B3LYP gives In5AlN6 [Pmm2] a theoretical direct band gap of 1.232 eV.

HSE06@PBE predicts that ordered Ga1.5Al0.5BP3 [Cm] has a theoretical direct band gap of 2.173 eV.

mBJ predicts that Rb2SiF6 [Fm-3m] has a theoretical direct band gap of 11.73 eV.

HSE06@PBE predicts that KHF2 [I4/mcm] (uniaxial [100] strain of +0.75%) has a theoretical direct band gap of 9.817 eV.